Computed values

At the SevenNet-l3i5 (machine-learned potential) level, Zn substituting for Au in BaAu (Pnma) (1 in 16) shows a substitution energy of 1.0 eV. According to WC, Fe substituting for Co in ScCoSn4 (Fmmm) (1 in 4) (remark: doubtful: it includes the strain energy of another functional's geometry) has a substitution energy of 0.3 eV. At the mBEEF level, In replacing Sb (InSb) in Sn₄SbAs₂ (I-42m, no. 121) (sublattice concentration 1/5) (remark: doubtful: it includes the strain energy of another functional's geometry) shows a substitution energy of -0.2 eV. According to HSE06, Al replacing Mg (Al_Mg) in MgV₂O₄ (I4₁/amd, no. 141) (sublattice concentration 1/4) (remark: not the ground state; doubtful: it includes the strain energy of another functional's geometry) has a substitution energy of -0.2 eV. At the HSE06 level, Si substituting for Ga (next to 1 P and 3 Sb) in InGa4P2Sb3 (Cm) (1 in 12) (remark: doubtful: it includes the strain energy of another functional's geometry) shows a substitution energy of 1.6 eV. According to r2SCAN, Si substituting for P in KAu2PSe4 (I222) (1 in 4) has a substitution energy of -0.8 eV. At the r2SCAN level, Na replacing Sb (NaSb) in enargite-type Cu₃SbS₄ (sublattice concentration 1/4) shows a substitution energy of -0.3 eV. At the HSE06 level, Hg replacing Al (HgAl) in Heusler TaCo₂Al (sublattice concentration 1/8) (remark: doubtful: it includes the strain energy of another functional's geometry) shows a substitution energy of 3.0 eV. According to vdW-DF2, W replacing Pt (W_Pt) in A15 V₃Pt (Pm-3n, no. 223) (sublattice concentration 1/8) has a substitution energy of 0.8 eV. According to PBEsol, La replacing Ba (LaBa) (5-fold site) in Ba₂OFAt (C2/m, no. 12) (sublattice concentration 1/12) has a substitution energy of 0.0 eV. At the optB88-vdW level, In substituting for Cd (site 3 of 3) in Cd3Zn3SSe5 (P3m1) (1 in 9) (remark: doubtful: it includes the strain energy of another functional's geometry) shows a substitution energy of 0.9 eV. At the AM05 level, Pb replacing Cr (PbCr) in A15 Cr₃Ge (sublattice concentration 1/24) shows a substitution energy of 5.2 eV. At the r2SCAN level, Mn replacing Mo (MnMo) (15-fold site) in Mo₄Ni₃ (Cmmm, no. 65) (sublattice concentration 1/16) shows a substitution energy of -0.3 eV. According to HSE06, Co replacing Ta (CoTa) in M-type lutetium orthotantalate (sublattice concentration 1/4) has a substitution energy of 10.0 eV. At the HSE06 level, Ca substituting for Sr in Sr2MgGa3Al4 (C222) (1 in 6) shows a substitution energy of 0.2 eV. According to SCAN, Pd substituting for Si in Si2CN4 (Pc) (1 in 8) (remark: doubtful: it includes the strain energy of another functional's geometry) has a substitution energy of 7.7 eV. According to TM, Y replacing Ta (YTa) in Ta₂O₅ (ditantalum pentoxide) (Cmmm, no. 65) (sublattice concentration 1/8) has a substitution energy of 2.8 eV. According to MS0, La replacing Ba (LaBa) in Ba₂Ti₅O₉ (P4/mmm, no. 123) (sublattice concentration 1/4) (remark: doubtful: it includes the strain energy of another functional's geometry) has a substitution energy of -0.8 eV. At the HSE06 level, N replacing C (NC) (site 4 of 4) in Hf₅Ta₂C₇ (C2/m, no. 12) (sublattice concentration 1/21) shows a substitution energy of -1.8 eV. According to PBEsol, Zr replacing Sc (ZrSc) (4-fold site) in Sc₅Si₂Sb (Fmmm, no. 69) (sublattice concentration 1/20) has a substitution energy of -0.1 eV. At the r2SCAN+D3(BJ)-ATM level, C substituting for N (site 1 of 4) in GeSiN2O (Pc) (1 in 16) (remark: doubtful: it includes the strain energy of another functional's geometry) shows a substitution energy of 3.3 eV. According to optB88-vdW, Te replacing Se (TeSe) in Bi₂O₂Se (bismuth oxyselenide) (I4/mmm, no. 139) (sublattice concentration 1/5) (remark: doubtful: it includes the strain energy of another functional's geometry) has a substitution energy of 0.5 eV. At the MACE-MPA-0 (machine-learned potential) level, Zr replacing Mn (ZrMn) in MnAl (manganese aluminum) (P4/mmm, no. 123) (sublattice concentration 1/16) shows a substitution energy of 0.8 eV. According to PBEsol, Cs replacing Ba (CsBa) (next to 8 As and 6 Pd) in Ba₂Pd₃As₃ (Immm, no. 71) (sublattice concentration 1/8) has a substitution energy of 2.7 eV. At the PET-MAD-S 1.6 (machine-learned potential) level, Na replacing Pb (NaPb) (site 3 of 5) in Pb₅SnS₂Te₄ (Pm, no. 6) (sublattice concentration 1/10) shows a substitution energy of -1.2 eV. According to PET-OMat-S (machine-learned potential), Sn replacing Si (SnSi) in Fe₅Si (P-3m1, no. 164) (sublattice concentration 1/6) has a substitution energy of 1.9 eV. According to r2SCAN, Si replacing Ga (SiGa) in ordered GaAs₀.₇₅Sb₀.₂₅ (I-42m, no. 121) (sublattice concentration 1/20) (remark: doubtful) has a substitution energy of 1.6 eV. According to r2SCAN+D3(BJ), Sn substituting for P in Cu3PSe4 (I-42m) (1 in 5) has a substitution energy of -1.0 eV. According to SOGGA, Ge replacing Al (Ge_Al) in V₆AlSn (Pm-3, no. 200) (sublattice concentration 1/4) (remark: doubtful: it includes the strain energy of another functional's geometry) has a substitution energy of -1.1 eV. At the rVV10 level, Pb replacing Ga (PbGa) (next to 1 In and 3 Se) in ordered In₀.₅Ga₀.₅Se (P-6m2, no. 187) (sublattice concentration 1/12) shows a substitution energy of 1.0 eV. At the PBEsol level, Bi replacing Te (BiTe) (site 2 of 3) in ordered ZnS₀.₂₅Te₀.₇₅ (P3m1, no. 156) (sublattice concentration 1/12) shows a substitution energy of 1.7 eV. At the HSE06 level, Ga replacing Si (GaSi) (site 2 of 3) in WGeSi (Fmm2, no. 42) (sublattice concentration 1/12) shows a substitution energy of 0.4 eV.